Calculated properties

the tetragonal Ir1 Ni1(001) surface (space group I4<sub>1</sub>/amd) (11.2 Å film) was studied in r2SCAN+rVV10 (remark: doubtful: it includes the strain energy of another functional's geometry), where its E<sub>surf</sub> equals 3.5 J m-2.
The (100) surface of Sr4Au2N (space group I4/mmm) (7.6 Å film) was studied in MACE-MPA-0 (machine-learned potential), where its E<sub>surf</sub> equals 0.4 J m-2.
Within EAM (force field), the (11-20) surface of Cu3Al (space group P3m1) (4.0 Å film) is found to have an E<sub>surf</sub> of 1.4 J m-2.
Within PBEsol, the monoclinic Sn1 Y2 Zn1(010) surface (space group P2<sub>1</sub>/m) (8.4 Å film) is found to have an E<sub>surf</sub> of 1.2 J m-2.
Within r2SCAN, the orthorhombic ordered MgS<sub>0.2</sub>Se<sub>0.8</sub>(010) surface (space group Immm) (5.4 Å film) is found to have an E<sub>surf</sub> of 0.4 J m-2.
the tetragonal Be1 Ge1 N2(110) surface (space group I-42d) (7.4 Å film) was studied in r2SCAN+SOC (remark: doubtful: it includes the strain energy of another functional's geometry), where its E<sub>surf</sub> equals 2.3 J m-2.
The (100) surface of YRh2Zn4 (space group P42/mnm) (11.0 Å film) was studied in PBEsol, where its E<sub>surf</sub> equals 1.7 J m-2.
the tetragonal Ba2 Mg1 Sr1(110) surface (space group P4mm) (12.0 Å film) was studied in r2SCAN, where its E<sub>surf</sub> equals 0.4 J m-2.